- ZrCl2F2 + HF → ZrClF3 + HCl protolysis transition state in the gas phase, singlet path: ωB97X-D3(BJ) H···Cl separation in the nascent bond 1.50 Å, H–Cl Mayer bond order (forming bond) 0.55